Simulation summary

According to HSE06@PBE, W2MoS4Se2 (space group P3m1) (-2% uniaxial strain along [0001]) has a calculated VBM–CBM gap of 1.1 eV.